Compound & System & Theory & Remark & Result \\
\hline
α-cristobalite SiO2(101) with single silanols (one OH per surface Si) at 4.9 per nm² & reaction O-Ta(NMe2)4* + H → O-Ta(NMe2)3* + HNMe2 (ligand's removal by a hydrogen atom; following O-H* + Ta(NMe2)5 → O-Ta(NMe2)4* + HNMe2; the grafted Ta is bonded to one O of the surface), A = 1.63 nm² per surface cell & rev-vdW-DF2//r2SCAN+rVV10 & not checked against measurements & apparent activation energy (TS relative to the separated reactants) -0.55 eV \\
clean W(110) surface & reaction MoO2Cl2 → MoOCl2* + O* at a full inhibitor layer of butylphosphonic acid (bound by BuPO3H2 → PC4H10O3* + ½ H2; 5.4 per nm²), A = 1.48 nm² per cell & rev-vdW-DF2//r2SCAN+rVV10 & not checked against measurements; a higher saddle may lie on the way; its electronic state is in doubt; other bonds change too; the inhibitors move aside, over an unknown barrier; the top may be a constrained point on the way into the layer & apparent barrier (transition state vs. separated reactants) 1.25 eV; ΔE_TS = E_TS(with inhibitor) − E_TS(without inhibitor), best site on each surface 5.63 eV \\
clean Ru(0001) surface & reaction [C5H6O2]H* + Ta(NMe2)5 → [C5H6O2]Ta(NMe2)4* + HNMe2 (Ta(NMe2)5 = pentakis(dimethylamido)tantalum) at a full inhibitor layer of acetylacetone (enol) (bound by Hacac → C5H7O2* + ½ H2; 2.5 per nm²), A = 1.57 nm² per cell & optB88-vdW//r2SCAN+rVV10 & not checked against measurements; from a constrained structure, not a true saddle & apparent barrier (transition state vs. separated reactants) -0.33 eV; surface reaction barrier starting from the adsorbed state 0.97 eV \\
amorphous Si3N4 surface with 4.3 NH2 nm⁻² and 4.3 NH nm⁻² & reaction [C6H4N3]* + HfCp(NMe2)3 → NMe2* + [C6H4N3]Hf(C5H5)(NMe2)2 (HfCp(NMe2)3 = (cyclopentadienyl)tris(dimethylamido)hafnium) at a full inhibitor layer of benzotriazole (bound by benzotriazole + NH2* → C6H4N3* + NH3; 3.4 per nm²), A = 1.16 nm² per cell & optB88-vdW//r2SCAN+rVV10 & not checked against measurements; from a constrained structure, not a true saddle; its edge-sharing tetrahedra may be unusually reactive; one patch of a glass that a learned potential made; the slab has a lower form & apparent barrier (transition state vs. separated reactants) 3.98 eV; surface reaction barrier starting from the adsorbed state 4.98 eV \\
bare TiN(100) & reaction [C4H10O3P]* + Ru(PhEt)(Et-chd) → [C4H10O3P]Ru(PhEt)* + Et-chd (Ru(PhEt)(Et-chd) = (1-ethyl-1,4-cyclohexadiene)(ethylbenzene)ruthenium) at a full inhibitor layer of butylphosphonic acid (bound by BuPO3H2 → PC4H10O3* + ½ H2; 5.6 per nm²), 1.78 nm² cell & optB88-vdW//r2SCAN+rVV10 & not checked against measurements; from a constrained structure, not a true saddle & apparent barrier (transition state vs. separated reactants) 8.25 eV \\
a-Al2O3 (7.2 OH/nm²) & reaction O-H* + CoCp(CO)2 → O-Co(CO)2* + CpH (CoCp(CO)2 = dicarbonyl(cyclopentadienyl)cobalt), A = 1.11 nm² per cell & rev-vdW-DF2//r2SCAN+rVV10 & r2SCAN+rVV10 missed its lab check on barriers; one patch of a glass that a learned potential made; the slab has a lower form & apparent barrier (transition state vs. separated reactants) 0.70 eV \\
a-HfO2 (6.7 OH/nm²) & reaction O-H* + HfCl4 → O-HfCl3* + HCl at a full inhibitor layer of 3-hexyne (bound by hexyne + H* → C6H11*; 2.5 per nm²), less one molecule per cell,, A = 1.19 nm² per cell & optB88-vdW//r2SCAN+rVV10 & not checked against measurements; one patch of a glass that a learned potential made & apparent barrier (transition state vs. separated reactants) -1.36 eV; surface reaction barrier starting from the adsorbed state 0.36 eV; ΔE_TS = E_TS(with inhibitor) − E_TS(without inhibitor), best site on each surface 0.13 eV; ΔE_rxn (separated reactants → adsorbed products) -1.88 eV; ΔE_rxn (separated reactants → separated products) -1.29 eV \\